First-principles data

1. tetragonal Hf4MoGe3 (I4/mcm, tetragonal): HSE06 hybrid DFT calculated Eg 0.00 eV
2. rhombohedral RbEuS2 (R-3m, rhombohedral), Se_{S}, 1 in 14: DFT (PBEsol) lattice parameter a 4.141 Å, unit-cell parameter c 22.61 Å, avg. dopant–NN distance (3 neighbors) 2.906 Å, change in cell volume per atom 0.863 %
3. rhombohedral Nb2PtAl3 (R-3m, rhombohedral): DFT (PBEsol) K0 180 GPa
4. rhombohedral PdPbF6 (R-3, rhombohedral), O_{F}, 1 in 24: RS-DDH calculated HOMO-LUMO energy gap ΔEHL 3.093 eV, total spin moment per cell 1 μ_B, maximum spin magnetic moment on a single atom 0.707 μ_B
5. Ta2NbMoSe8 (P-6m2), Sb substituting for Nb, 1 in 4: MACE-MPA-0 (machine-learned potential) (remark: doubtful: it includes the strain energy of another functional's geometry) substitution energy E_sub 3.51 eV
6. hexagonal SrMgAl4(10-10) surface (P6/mmm, hexagonal), 12.0 Å film: HSEsol calculated Eg 0.00 eV
7. tetragonal Ca4FeO5(100) surface (I4/m, tetragonal), 7.3 Å film: DFT (PBEsol) work function 1.53 eV
8. triclinic Au2Cu3AgIn8 (P1, triclinic): MACE-MPA-0 (machine-learned potential) K0 61 GPa